First-principles data

LDA gives a neutral Ag vacancy (site 2 of 5) in Au5Ag7 (space group Pmm2) (36-atom cell) a D(E) averaged from about 0.4 eV below to about 0.4 eV above EF of 0.277 states/eV per atom.
HISS gives Hf2WGa3 (space group R-3m) a bulk modulus B of 167 GPa.
optPBE-vdW predicts that a (010)-oriented Ca3PdNi surface (space group P2_1/m) (4.2 Å thick) (remark: doubtful: it includes the strain energy of another functional's geometry) has a surface formation energy of 0.70 J/m2.
r²SCAN gives Nb2WS6 (space group C2/m) a D(E) averaged from about 0.4 eV below to about 0.4 eV above EF of 0.313 states/eV per atom.
r²SCAN gives MgPb3S4 (space group R-3m) a unit-cell edge length a of 4.071 angstrom and a length of lattice vector c of 40.72 angstrom.
GGA-PBEsol predicts that a (100)-oriented Ti2VO4 surface (space group Fdd2) (11.8 Å thick) has a surface formation energy of 1.37 J/m2.
GGA-PBEsol predicts that the (110) surface of TaNbW2 (space group Fm-3m) (11.3 Å film) has a WF of 4.75 eV.
GGA-PBEsol gives a (0001)-oriented MnNi3 surface (space group P6_3/mmc) (4.0 Å thick) a WF of 4.90 eV.
GGA-PBEsol predicts that a Co-for-Cu substitution (Co_Cu) in T′-phase La2CuO4 (site fraction 1/5) has a substitutional energy of -0.18 eV.
GGA-PBEsol predicts that a Pb-for-Tl substitution (Pb_Tl) in ScTlGeBr6 (space group P312) (site fraction 1/6) has a total magnetic moment per cell of 1 μB and a largest on-site spin moment of 0.133 μB.
MACE-MPA-0 (machine-learned potential) predicts that a (100)-oriented VO2 surface (space group P-1) (9.2 Å thick) has a surface formation energy of 0.46 J/m2.
r²SCAN gives the (100) surface of Ag3Cu (space group P4/nmm) (8.5 Å film) (remark: doubtful) a D(E) averaged from about 0.2 eV below to about 0.2 eV above EF of 0.351 states/eV per atom.